DFT results

[TASK on r2SCAN geometries] InAlP2 (P-4m2) with Be on 6.25% of the Al sites (6.8×10²⁰ cm⁻³), ordered alloy, periodic array of neutral dopants, at the undoped r2SCAN lattice, no spin-orbit coupling (remark: the same calculation in HSE06 missed its lab check; the band edge that is followed isn't the host's outermost in this method): theoretical Δ(E_C − E_V) on doping for the host-like band edges = -0.013 eV